Computed values

A C atom (in CH2O; bonded to 2 H and O, and to Ir of the surface) of the adsorbed product of the step OMe* → H2C=O* + H* (earlier: OMe is adsorbed alone) on clean (111) surface of iridium (surface coverage 0.98 nm⁻²) was studied in RPBE ΔSCF on r2SCAN+rVV10 geometries (remark: the product may have lower forms), where its E_B(C 1s) (E_F = 0, calibrated to one experimental line) equals 284.40 eV.
Within PBEsol ΔSCF on r2SCAN+rVV10 geometries, a C atom (in C8H21N2Si; bonded to H, N and C, and to 2 W of the surface) of reacted SiH2(NEt2)2 (split into C8H21N2Si (on W) and H (on W)) on clean (110) surface of tungsten (surface coverage 0.67 nm⁻²) (remark: its lab check passed, but had no case like this; other products may be lower) is found to have an E_B(C 1s) (E_F = 0, calibrated to one experimental line) of 285.60 eV.
A C atom (bonded to 3 H and C; one of 8 alike) of intact adsorbed Hf(NEt2)4 on F/a-SiO₂ at 4.1 F atoms nm⁻² (surface coverage 0.69 nm⁻²) was studied in PBEsol ΔSCF on r2SCAN+rVV10 geometries (remark: its lab check passed, but had no case like this; one small patch, and a learned potential made the glass; the surface is metastable, as it has a lower form), where its C 1s BE (vs. E_vac of the adsorbate-free surface, one-point calibration to experiment) equals 290.38 eV.
Within PBEsol ΔSCF on r2SCAN+rVV10 geometries, a C atom (in C2H6Al; bonded to 3 H and Al; one of 2 alike) of the adsorbed product of the step Si-H* + AlMe3 → Si-AlMe2* + CH4 on (100)-oriented Si₀.₅Ge₀.₅ in the 2×1 dimer reconstruction with one chemisorbed H at every dimer atom (surface coverage 0.82 nm⁻²) (remark: its lab check passed, but had no case like this; one random arrangement of the alloy; the product may have lower forms) is found to have a C 1s BE (vs. E_vac of the adsorbate-free surface, one-point calibration to experiment) of 288.55 eV.
Within RPBE ΔSCF on r2SCAN+rVV10 geometries, a C atom (bonded to H and 2 C, and to Si of the surface) of intact adsorbed pyrrole on clean NiSi(010) (Pnma setting, b the shortest axis) (surface coverage 0.89 nm⁻²) (remark: its lab check passed, but had no case like this; the thin slab distorts; the surface is metastable, as it has a lower form) is found to have an E_B(C 1s) (E_F = 0, calibrated to one experimental line) of 284.54 eV.
Within HSE06 ΔSCF on r2SCAN+rVV10 geometries, a C atom (in C9H16HfN2; bonded to H, 2 C and Hf; one of 5 alike) of the adsorbed product of the step O-Hf(C5H5)(NMe2)2* + O → O-Hf(C5H5)(NMe2)(NMeCH2)* + OH (earlier: HfCp(NMe2)3 binds at O-H and loses NMe2 as HNMe2) on hydroxylated monoclinic HfO2(-111), with 2.3 terminal OH and 2.3 bridging OH per nm² (coverage 0.76 per nm²) (remark: its lab check passed, but had no case like this; the product may have lower forms) is found to have a C 1s BE (vs. E_vac of the adsorbate-free surface, one-point calibration to experiment) of 289.72 eV.
An added C atom (bonded to 1 O at 1.36 Å, 1 N at 1.42 Å and 2 Ti at 2.08 to 2.17 Å; 1.0 Å outside the electrode's outer plane) at C on O's site (1.0 Å outside the electrode's outer plane) in a stack of monoclinic HfO₂(010) sandwiched between TiN(001) electrodes with an excess of 7.5 O atoms/nm² was studied in r2SCAN ΔSCF (remark: atoms' shifts narrowly missed their lab check; one small model of the interface; includes a wider rearrangement of the stack; atoms move off their sites; the oxide's binding energies are probably too high), where its C 1s core-electron binding energy (CEBE) from the Fermi level, with one-line calibration to experiment equals 284.83 eV.
Within HSE06 ΔSCF on r2SCAN+rVV10 geometries, a C atom (in C4H12N2Sb; bonded to 3 H and N; one of 4 alike) of the adsorbed product of the step O-H* + Sb(NMe2)3 → O-Sb(NMe2)2* + HNMe2 on hydroxylated α-Al2O3(0001), with 15.3 bridging OH per nm² (coverage 0.73 per nm²) (remark: its lab check passed, but had no case like this; the product may have lower forms; less sure, as electrons probably drifted into a level that the hole pulls down) is found to have a C 1s BE (vs. E_vac of the adsorbate-free surface, one-point calibration to experiment) of 290.13 eV.
A C atom (bonded to 2 H and C, and to Cu of the surface; one of 2 alike) of intact adsorbed C2H4 on clean (100) surface of copper (surface coverage 0.99 nm⁻²) was studied in RPBE ΔSCF on r2SCAN+rVV10 geometries, where its E_B(C 1s) (E_F = 0, calibrated to one experimental line) equals 284.06 eV.
Within r2SCAN ΔSCF on r2SCAN+rVV10 geometries, a C atom (bonded to H, 2 C and Mo; C-C 1.40 to 1.42 Å, C-Mo 2.35 Å; one of 6 alike) of intact adsorbed Mo(C6H6)2 on clean (0001) surface of cobalt (surface coverage 1.19 nm⁻²) (remark: its lab check passed, but had no case like this; partly dissociated, with a bond stretched by over 18%) is found to have an E_B(C 1s) (E_F = 0, calibrated to one experimental line) of 284.71 eV.
A C atom (bonded to 3 H and O) of intact adsorbed MeOH on F-covered anatase TiO₂(101) surface with 5.2 nm⁻² terminal and 5.2 nm⁻² bridging F (surface coverage 0.86 nm⁻²) was studied in PBEsol ΔSCF on r2SCAN+rVV10 geometries (remark: its lab check passed, but had no case like this), where its C 1s BE (vs. E_vac of the adsorbate-free surface, one-point calibration to experiment) equals 292.78 eV.
Within r2SCAN ΔSCF on r2SCAN+rVV10 geometries, a C atom (bonded to 2 H and 2 C, and to Ru of the surface) of intact adsorbed CpH on bare Ru(0001) (coverage 0.99 per nm²) (remark: its lab check passed, but had no case like this) is found to have an E_B(C 1s) (E_F = 0, calibrated to one experimental line) of 284.78 eV.
A C atom (in C11H22HfN3; bonded to H, 2 C and Hf; one of 4 alike) of reacted HfCp(NMe2)3 (split into C11H22HfN3 (on N and Si) and H (on N)) on bare β-Si₃N₄ (0001) surface (surface coverage 0.67 nm⁻²) was studied in r2SCAN ΔSCF on r2SCAN+rVV10 geometries (remark: its lab check passed, but had no case like this; the surface is metastable, as it has a lower form; other products may be lower), where its C 1s BE (vs. E_vac of the adsorbate-free surface, one-point calibration to experiment) equals 290.26 eV.
A C atom (bonded to 2 H, C and Ga; C-C 1.53 Å, C-Ga 2.00 Å) of intact adsorbed GaEt3 on bare monoclinic ZrO2(-111) (coverage 0.75 per nm²) was studied in HSE06 ΔSCF on r2SCAN+rVV10 geometries (remark: its lab check passed, but had no case like this), where its C 1s BE (vs. E_vac of the adsorbate-free surface, one-point calibration to experiment) equals 288.60 eV.
A C atom (in C6H18AlN3; bonded to 3 H and N; C-N 1.49 Å; one of 2 alike) of reacted Al(NMe2)3 (turned into C6H18AlClN3 (with Cl from the slab, on Si)) on Cl-covered Si(100)-p(2×1) with all dimers doubly occupied (one Cl per dimer Si) (surface coverage 0.85 nm⁻²) was studied in HSE06 ΔSCF on r2SCAN+rVV10 geometries (remark: its lab check passed, but had no case like this; other products may be lower), where its C 1s BE (vs. E_vac of the adsorbate-free surface, one-point calibration to experiment) equals 290.55 eV.
A C atom (bonded to 2 H, N and C; C-N 1.48 Å, C-C 1.52 Å; one of 3 alike) of intact adsorbed Hf(NEtMe)4 on bare (100) face of TiN (surface coverage 0.56 nm⁻²) was studied in RPBE ΔSCF on r2SCAN+rVV10 geometries (remark: its lab check passed, but had no case like this; the hole is probably overscreened in this small cell), where its E_B(C 1s) (E_F = 0, calibrated to one experimental line) equals 286.63 eV.
Within HSE06 ΔSCF on r2SCAN+rVV10 geometries, a C atom (in C4H10N; bonded to 3 H and C; one of 2 alike) of the adsorbed product of the step SiH2(NEt2)2 → SiH2(NEt2)* + NEt2* on bare w-ZnO(101̄0) (surface coverage 0.75 nm⁻²) (remark: its lab check passed, but had no case like this; the product may have lower forms) is found to have a C 1s BE (vs. E_vac of the adsorbate-free surface, one-point calibration to experiment) of 289.81 eV.
Within RPBE ΔSCF on r2SCAN+rVV10 geometries, a C atom (bonded to N and 3 C; one of 2 alike) of intact adsorbed W(NtBu)2(NMe2)2 on clean, distorted cubic TaN(100) surface (surface coverage 0.65 nm⁻²) (remark: its lab check passed, but had no case like this; the thin slab distorts; the surface is metastable, as it has a lower form; the slab is probably too thin, so it may be 0.4 eV off; at best metastable, as a reacted form is lower; a bond of the surface opens; the hole is probably overscreened in this small cell; a charge-transfer final state, so the main line may lie higher) is found to have an E_B(C 1s) (E_F = 0, calibrated to one experimental line) of 286.82 eV.
Within r2SCAN ΔSCF on r2SCAN+rVV10 geometries, a C atom (bonded to H and 2 C, and to 2 Mo of the surface) of intact adsorbed NiCp2 on clean (110) surface of molybdenum (surface coverage 0.89 nm⁻²) (remark: its lab check passed, but had no case like this; partly dissociated, with a bond stretched by over 18%; at best metastable, as a reacted form is lower) is found to have an E_B(C 1s) (E_F = 0, calibrated to one experimental line) of 284.09 eV.
Within PBEsol ΔSCF on r2SCAN+rVV10 geometries, a C atom (in C2H5; bonded to 2 H and C, and to Ga of the surface) of reacted AlEt3 (split into C4H10Al (on Ga and O) and C2H5 (on Ga)) on bare β-Ga2O3(010) (coverage 0.73 per nm²) (remark: its lab check passed, but had no case like this; the surface is metastable, as it has a lower form; other products may be lower) is found to have a C 1s BE (vs. E_vac of the adsorbate-free surface, one-point calibration to experiment) of 289.50 eV.